First-principles data

compound, space group, system, functional, remark, result
monoclinic AuI₂K, "C2/m, no. 12", -, DFT-r2SCAN, -, lowest zone-center optical phonon frequency (negative if imaginary) 44.89 1/cm; mean electronic dielectric constant ε∞ 3.402; mean long-wavelength refractive index 1.845
tetragonal PtTa, "P4/nmm, no. 129", -, DFT-r2SCAN, -, volume 16.7 Å³ per atom
trigonal AsGaSeSi, "P3m1, no. 156", -, evGW@r2SCAN, -, "calculated direct gap Eg,dir 2.267 eV"
wurtzite InN, "P6₃mc, no. 186", +3.6% shear strain between [1-100] and [11-20], vdW-DF2, -, strain energy 3.574 meV per atom; τ 1.834 GPa
tetragonal AlTaTi, "P4/nmm, no. 129", -, DFT-PBEsol, -, lowest zone-center optical phonon frequency (negative if imaginary) 105.1 1/cm
rhombohedral AgAl₂Cu, "R3m, no. 160", -, PET-OMat-S (machine-learned potential), -, second-order elastic constant C44 31.70 GPa; ν (Hill average) 0.383; longitudinal acoustic velocity (polycrystalline average) 4.642 km s⁻¹; transverse acoustic velocity vT in polycrystalline form 2.025 km s⁻¹; Debye temperature (elastic) 274.8 K
tetragonal Hf₃O₈Sn, "I-42m, no. 121", +2.4% biaxial strain in the (001) plane, DFT-PBEsol, -, volume 11.5 Å³ per atom
orthorhombic CN₃Nb₂W₂, "Amm2, no. 38", -, DFT-r2SCAN, -, volume 10.6 Å³ per atom
monoclinic AgBiZn, "C2/m, no. 12", -, AM05, -, electronic density of states near the Fermi level (within about 0.2 eV) 0.267 states/eV per atom
Sn3Se4, Pbam, -, HISS, doubtful: it relaxed to a cell whose proportions differ from the given one's by over 8%, bulk modulus B 22 GPa
NbNiSn, F-43m, at 4.5 GPa, DFT-r2SCAN, -, lattice parameter a 5.919 Å; crystallographic density Dx 8.657 g/cm^3; mean nearest-neighbour distance 2.563 Å; minimum first-shell distance around Sn 2.563 Å; largest Sn–ligand distance in the first coordination shell 2.563 Å; volume change -2.700 %
tetragonal HIRb₂, "P4/mmm, no. 123", -, mTASK, -, calculated Eg 6.43 eV
Ti3Si4, I4/mmm, -, PBEsol+DMFT, -, calculated Eg 0.00 eV
orthorhombic AlCu₄Ti, "Cmmm, no. 65", -, DFT-PBEsol, -, lowest zone-center optical phonon frequency (negative if imaginary) 22.10 1/cm; total EPC strength λ 0.190; electronic mean free path ℓ at 300 K 11.33 nm
tetragonal BrO₄Sb₃, "P4/mmm, no. 123", -, MACE-MPA-0 (machine-learned potential), -, polycrystalline shear modulus in the Voigt-Reuss-Hill approximation 23.39 GPa; Young's modulus E in the Hill approximation 60.87 GPa; second-order elastic constant C11 144.8 GPa; second-order elastic constant C12 77.95 GPa; second-order elastic constant C13 16.63 GPa; second-order elastic constant C33 47.54 GPa
cubic CsRbSZn, "F-43m, no. 216", -, DFT-PBEsol, -, me* 0.33 m_e
orthorhombic HfO₄Sr₂, "Pbam, no. 55", -3% biaxial strain in the (001) plane, DFT-HSE06, without LO-TO splitting, top zone-centre optical mode 677 1/cm
SrPbSe2, R-3m, -, DFT (LDA), -, calculated Eg 1.32 eV
TaNb2Mn, Immm, -, DFT (LDA), -, heat of formation -0.03 eV/atom
tetragonal K₂S, "P4₂/mnm, no. 136", -, DFT-r2SCAN, -, calculated Eg 1.85 eV
rhombohedral Ga₂In₅P₇, "R3m, no. 160", -, DFT-r2SCAN, -, lattice parameter a 4.085 Å; unit cell dimension c 70.28 Å; crystallographic density Dx 4.564 g/cm^3; mean nearest-neighbour distance 2.475 Å
TaAl2, P4/nmm, -, DFT (LDA), -, electronic density of states near the Fermi level (within about 0.2 eV) 0.843 states/eV per atom
trigonal Ca₃S₂Te, "P-3m1, no. 164", -0.75% biaxial strain in the (0001) plane, TASK, -, calculated Eg 2.32 eV
cubic ordered Al₀.₇₅In₀.₂₅As, "P-43m, no. 215", -, r2SCAN0, -, "calculated direct gap Eg,dir 3.027 eV"
tetragonal CoRuScZr, "P4mm, no. 99", -2.4% biaxial strain in the (100) plane, optPBE-vdW, -, electronic density of states near the Fermi level (within about 0.2 eV) 0.457 states/eV per atom; mean Fermi speed 3.454 10⁵ m/s; strain energy 19.57 meV per atom; ⟨σ∥⟩ (tension positive) -7.614 GPa
cubic V₄WZr, "F-43m, no. 216", at 6 GPa, SevenNet-l3i5 (machine-learned potential), -, lowest zone-center optical phonon frequency (negative if imaginary) 77.75 1/cm
trigonal BiO₆PSr, "P312, no. 149", on the lattice of BaBiPO6, DFT-PBEsol, -, lowest zone-center optical phonon frequency (negative if imaginary) 86.86 1/cm; mean electronic dielectric constant ε∞ 4.368; mean long-wavelength refractive index 2.090
KCN, Cc, -, PBE0, -, calculated Eg 7.88 eV
orthorhombic C₃Nb₂Zr, "Immm, no. 71", -, DFT-HSE06, -, volume 11.6 Å³ per atom
rhombohedral MnO, "R3m, no. 160", -, DFT (LDA), -, total magnetic moment per atom 0.00 μ_B/atom
CaAuAs, P63mc, -, BEEF-vdW, -, heat of formation -0.84 eV/atom
tetragonal Al₂Au₄ScTi, "P4/mmm, no. 123", -, DFT-PBEsol, -, lowest zone-center optical phonon frequency (negative if imaginary) 19.67 1/cm